Simulation summary

MoGe2 in Pnma, (100) surface, 12.6 Å film by DFT-LDA => electron work function 4.98 eV
TiWN2 in P-3m1, (10-10)-oriented surface, slab thickness = 4.9 Å by DFT (PBE) => electron work function 4.21 eV
GeYSbTe4, point defect As_Te (next to 3 Ge and 3 Sb) in a sheet, sublattice concentration 1/16 by DFT (PBE) (remark: doubtful) => electron work function 5.92 eV
titanium monosilicide (TiSi) in P63/mmc, (10-10)-oriented surface, slab thickness = 8.9 Å by r2SCAN meta-GGA => electron work function 4.35 eV
AlAgLi2 in F-43m, (110)-oriented surface, slab thickness = 8.8 Å by DFT (PBE) => electron work function 3.90 eV
Heusler MnCo2Ti in Fm-3m, (110)-oriented surface, slab thickness = 8.3 Å by DFT (PBE) (remark: doubtful) => electron work function 4.46 eV
Sn2Ta2Se7S, sheet by DFT (PBEsol) (remark: doubtful) => electron work function 5.23 eV
Ni2AsBi in P-6m2, (11-20)-oriented surface, slab thickness = 5.7 Å by DFT (PBEsol) => electron work function 4.53 eV
Ti2HfN2O in I4mm, (110)-oriented surface, slab thickness = 4.3 Å by DFT-LDA => electron work function 3.08 eV
Au2Y3, (100) film, about 8 Å thick, with silver in place of the outermost gold by DFT (PBEsol) => electron work function 3.50 eV
ZrSiC2 in P3m1, (11-20)-oriented surface, slab thickness = 5.0 Å by DFT (PBEsol) => electron work function 3.57 eV
BiBa2Sb2 in Immm, (001)-oriented surface, slab thickness = 15.0 Å by DFT (PBEsol) => electron work function 1.50 eV
Sn5Sb in Cm, (010)-oriented surface, slab thickness = 12.1 Å by rev-vdW-DF2 => electron work function 4.27 eV
corundum vanadium sesquioxide, (0001)-oriented surface, slab thickness = 4.7 Å by DFT (PBEsol) => electron work function 3.23 eV; vs lab value: V2O3 (R-3c): work function 4.9 eV (photoemission spectroscopy)
NbScS4 in P2/m, sheet, 1-layer slab by PBE+D3(BJ) => electron work function 6.08 eV
L11 NiCu in R-3m, (10-10) surface, 5.0 Å film by DFT (PBEsol) => electron work function 4.87 eV
Mo3W2Nb in Amm2, (010)-oriented surface, slab thickness = 9.0 Å by DFT (PBE) => electron work function 4.57 eV
Fe3NiB2 in Fmm2, (110) surface, 7.2 Å film by DFT (PBE) => electron work function 4.43 eV
TiHf5C6 in C2/m, (100)-oriented surface, slab thickness = 9.7 Å by DFT (PBE) => electron work function 2.97 eV
AsP in R3m, (11-20)-oriented surface, slab thickness = 16.3 Å by revTPSS => electron work function 4.83 eV
delta-hafnium nitride, (110)-oriented surface, slab thickness = 12.8 Å by DFT (PBEsol) => electron work function 3.80 eV; vs lab value: HfN (Fm-3m): work function 3.7 eV
NiCoCaAs2 in I-4m2, (100)-oriented surface, slab thickness = 8.0 Å by DFT (PBEsol) => electron work function 4.29 eV
orthorhombic palladium monosilicide, (010)-oriented surface, slab thickness = 3.5 Å by DFT (PBE) => electron work function 4.58 eV
zinc-blende niobium nitride in F-43m, (110)-oriented surface, slab thickness = 11.8 Å by r2SCAN meta-GGA => electron work function 4.29 eV; vs lab value: NbN (phase not stated): work function 3.92 eV